Simulation summary

Q: What does LAK give for Al2ScLaO6 in P-3m1?
A: The calculated Eg (direct) is 4.414 eV.

Q: What does evGW0@PBEsol give for Pb2In2O5 in Immm?
A: The calculated Eg (direct) is 2.440 eV.

Task: estimate the mBJ result for SrMg2Sb2O8 in P-3.
Answer: calculated Eg (direct) 4.697 eV

Task: estimate the RS-DDH result for Mg2PN3 in Cmc21 (-2.4% [010] uniaxial strain).
Answer: calculated Eg (direct) 6.518 eV

Q: What does WC give for PdSrO3 in P63/mmc (at the lattice parameters of SrNiO3)?
A: The calculated Eg (direct) is 1.241 eV.

Task: estimate the MS1 result for Al3In2P4Sb in Imm2 (at the lattice parameters of In2Al3As4Sb).
Answer: calculated Eg (direct) 1.148 eV

Q: What does GW (G₀W₀@r²SCAN) give for Sn2La2O7 in Fd-3m (-1.5% [110] uniaxial strain)?
A: The calculated Eg (direct) is 4.699 eV.
Experimentally, unstrained Sn2La2O7 (pyrochlore, Fd-3m) has a band gap of 4.5 eV.

Task: estimate the HSE06 result for InAlMgGeO6 in R3 (at the lattice parameters of MgAlInSnO6).
Answer: calculated Eg (direct) 4.369 eV and harmonic mean of the directional hole effective masses 1.966 m_e